Simulation summary

With PBE0@PBE, we obtain for the (11-20) rhombohedral SnPbSSe surface (R3m) (4.3 Å film) a calculated min. direct gap of 2.776 eV. Calculations on the (100) orthorhombic W2Nb surface (Fmmm) (4.8 Å film) with vdW-DF-cx yield an electron work function of 4.12 eV. Calculations on an ultrathin sheet of monoclinic SnSSe (P21/m) (2 layers) with LDA yield a VBM depth below vacuum of 6.32 eV. Calculations on the (100) surface of VCrPt4 (C2/m) (16.8 Å film) with PBE (remark: not the ground state) yield a net spin moment of 0.38 μB/atom.